Simulation summary

r2SCAN meta-GGA predicts that Ge incorporated on the Sb sublattice (Ge_Sb) (9-fold site) in BaPd₆Sb₄ in #187 (sublattice concentration 1/12) has a D(E) averaged from about 0.4 eV below to about 0.4 eV above EF of 0.471 states/eV per atom. r2SCAN+SOC gives Se substituting for P in YNiP2 in I-4m2 (1 in 18) a D(E) averaged from about 0.4 eV below to about 0.4 eV above EF of 0.301 states/eV per atom. TM predicts that Ga substituting for Zn (next to 4 Al, 4 Ta and 4 Zn) in Ta2Zn3Al3 in Pmmm (1 in 12) has a D(E) averaged from about 0.4 eV below to about 0.4 eV above EF of 0.362 states/eV per atom. DFT (PBEsol) predicts that LaFe₂ in #227 has a D(E) averaged from about 0.4 eV below to about 0.4 eV above EF of 1.119 states/eV per atom, a spin polarization near the Fermi level of -45.33 % and a maximum local spin moment of 1.918 μB. DFT (PBEsol) gives Li incorporated on the Zn sublattice (Li_Zn) in Zr₂Cu₂Zn in #127 (sublattice concentration 1/6) a D(E) averaged from about 0.4 eV below to about 0.4 eV above EF of 0.939 states/eV per atom. HSE06 hybrid DFT predicts that a neutral Ti-on-Co antisite defect (Ti_Co) (next to 8 Co and 4 Ti) in TiMoCo₆ in #123 (periodic cell with 32 atoms) has a D(E) averaged from about 0.4 eV below to about 0.4 eV above EF of 0.378 states/eV per atom. r2SCAN meta-GGA predicts that Co substituting for Ta (4-fold site) in Ta5B2P in Fmmm (1 in 20) has a D(E) averaged from about 0.4 eV below to about 0.4 eV above EF of 0.271 states/eV per atom, a spin polarization near the Fermi level of -4.67 %, a total spin magnetic moment of the cell of 1.004 μB and a maximum local spin moment of 1.069 μB. r2SCAN+D3(BJ)-ATM+SOC predicts that As incorporated on the Ru sublattice (As_Ru) in B2 TiRu in #221 (sublattice concentration 1/16) has a D(E) averaged from about 0.4 eV below to about 0.4 eV above EF of 0.409 states/eV per atom. HSE06 hybrid DFT gives Mo incorporated on the Zr sublattice (Mo_Zr) (8-fold site) in Zr₅Pt₃ in #193 (sublattice concentration 1/20) a D(E) averaged from about 0.4 eV below to about 0.4 eV above EF of 0.609 states/eV per atom. AM05 gives B substituting for C in Ta2Mo2CN in P-3m1 (1 in 4) a D(E) averaged from about 0.4 eV below to about 0.4 eV above EF of 0.547 states/eV per atom. DFT-LDA predicts that a neutral Ag interstitial (Agᵢ) in Au₄Ag in #139 (periodic cell with 25 atoms) has a D(E) averaged from about 0.4 eV below to about 0.4 eV above EF of 0.256 states/eV per atom. v2-sregTM gives Au incorporated on the In sublattice (Au_In) in φ-AgIn₂ in #140 (sublattice concentration 1/16) a D(E) averaged from about 0.4 eV below to about 0.4 eV above EF of 0.382 states/eV per atom. rMS-RPBEl gives SrCa₂Au in #99 a D(E) averaged from about 0.4 eV below to about 0.4 eV above EF of 0.830 states/eV per atom. DFT-LDA gives Ca₂Pt₃Zn in #166 a D(E) averaged from about 0.4 eV below to about 0.4 eV above EF of 0.355 states/eV per atom. MS-PBEl predicts that F incorporated on the O sublattice (F_O) in B1 CdO (sublattice concentration 1/16) has a D(E) averaged from about 0.4 eV below to about 0.4 eV above EF of 0.036 states/eV per atom. HSE06 hybrid DFT gives a neutral Hf-on-Rh antisite defect (Hf_Rh) in ScHfIrRh in #216 (periodic cell with 32 atoms) a D(E) averaged from about 0.4 eV below to about 0.4 eV above EF of 0.591 states/eV per atom. HSE06 hybrid DFT gives Nb incorporated on the In sublattice (Nb_In) in Ni3Sn-type Ni₃In (sublattice concentration 1/6) a D(E) averaged from about 0.4 eV below to about 0.4 eV above EF of 0.388 states/eV per atom and a maximum local spin moment of 0.700 μB. DFT (PBEsol) predicts that L21 NbRu₂Al has a D(E) averaged from about 0.4 eV below to about 0.4 eV above EF of 0.118 states/eV per atom. HSE06 hybrid DFT gives a neutral Ge-on-Sn antisite defect (Ge_Sn) in ordered Sn₀.₁₂₅Ge₀.₈₇₅ in #44 (periodic cell with 32 atoms) a D(E) averaged from about 0.4 eV below to about 0.4 eV above EF of 0.029 states/eV per atom. DFT (PBEsol) gives Fe incorporated on the Co sublattice (Fe_Co) in CoCuF₆ in #148 (sublattice concentration 1/4) (remark: doubtful) a D(E) averaged from about 0.4 eV below to about 0.4 eV above EF of 0.553 states/eV per atom, a spin polarization near the Fermi level of -41.60 %, a total spin magnetic moment of the cell of 9.629 μB and a maximum local spin moment of 3.064 μB. r2SCAN-L gives P incorporated on the O sublattice (P_O) (next to 2 Ru and 1 W) in RuWO₅ in #38 (sublattice concentration 1/20) a D(E) averaged from about 0.4 eV below to about 0.4 eV above EF of 0.253 states/eV per atom. AM05 gives a neutral W vacancy (site 3 of 3) in W3MoO8 in Cm (36-atom cell) a D(E) averaged from about 0.4 eV below to about 0.4 eV above EF of 0.167 states/eV per atom. r2SCAN+SOC predicts that a neutral Ca-on-Rh antisite in Ca2RhIn3 in R-3m (24-atom cell) has a D(E) averaged from about 0.4 eV below to about 0.4 eV above EF of 0.473 states/eV per atom. HSE06 hybrid DFT predicts that W incorporated on the Ti sublattice (W_Ti) (5-fold site) in Ti₄N₃ in #65 (sublattice concentration 1/16) has a D(E) averaged from about 0.4 eV below to about 0.4 eV above EF of 0.361 states/eV per atom.